Computed values

| crystal | space group | system | theory | computed direct gap E_g,dir [eV] |
|---|---|---|---|---|
| CsRb3Se6 | Cm | -4.5% biaxial strain in the (001) plane | HSE06@PBE | 1.354 |